Computed values

Within r2SCAN, one H atom captured by the C monovacancy in ZrC in Fm-3m (hydrogen with 6 Zr in its first coordination shell) is found to have an energy quantum of the softest of the three localised hydrogen vibrations with the host held fixed of 92 meV, a second-lowest of the three local vibrational mode energies of H (host atoms fixed) of 92 meV and a highest H vibrational frequency ħω in the rigid-lattice approximation of 92 meV. Within r2SCAN, H bound to a monovacancy in Os in P63/mmc (hydrogen with 3 Os in its first coordination shell) is found to have an energy quantum of the softest of the three localised hydrogen vibrations with the host held fixed of 101 meV, a second-lowest of the three local vibrational mode energies of H (host atoms fixed) of 101 meV and a highest H vibrational frequency ħω in the rigid-lattice approximation of 154 meV. Within r2SCAN, one H atom captured by the Al monovacancy in Ti2AlC in P63/mmc (hydrogen with 3 Ti in its first coordination shell) is found to have an energy quantum of the softest of the three localised hydrogen vibrations with the host held fixed of 122 meV, a second-lowest of the three local vibrational mode energies of H (host atoms fixed) of 139 meV and a highest H vibrational frequency ħω in the rigid-lattice approximation of 139 meV. Within r2SCAN, H hopping between interstitial positions in VN in P-6m2 (at the highest-energy transition state for diffusion along [001], H coordinated by 1 N) is found to have a lower H vibrational frequency ħω normal to the jump path in a rigid host lattice of 125 meV and a higher H vibrational frequency ħω normal to the jump path in a rigid host lattice of 267 meV. H hopping between interstitial positions in Mo3Si in Pm-3n (at the top of the highest barrier on the 3D diffusion pathway, 1 Si and 2 Mo neighboring H) was studied in r2SCAN, where its lower H vibrational frequency ħω normal to the jump path in a rigid host lattice equals 172 meV and its higher H vibrational frequency ħω normal to the jump path in a rigid host lattice equals 227 meV. The point defect H_i in TiSi2 in Cmcm (additional low-energy H_i geometry, neighbours Si ×2 and Ti ×3, nearest pristine-lattice Si site at 1.77 Å) was studied in r2SCAN, where its energy quantum of the softest of the three localised hydrogen vibrations with the host held fixed equals 72 meV, its second-lowest of the three local vibrational mode energies of H (host atoms fixed) equals 118 meV and its highest H vibrational frequency ħω in the rigid-lattice approximation equals 152 meV. Within r2SCAN, one H atom captured by the Ni monovacancy in Ni3Si in Pm-3m (hydrogen with 5 Ni in its first coordination shell) is found to have an energy quantum of the softest of the three localised hydrogen vibrations with the host held fixed of 83 meV, a second-lowest of the three local vibrational mode energies of H (host atoms fixed) of 134 meV and a highest H vibrational frequency ħω in the rigid-lattice approximation of 134 meV. H migration by the interstitial mechanism in Au in Fm-3m (at the highest saddle for diffusion in three dimensions, H next to 4 Au) was studied in r2SCAN, where its lower H vibrational frequency ħω normal to the jump path in a rigid host lattice equals 80 meV and its higher H vibrational frequency ħω normal to the jump path in a rigid host lattice equals 104 meV.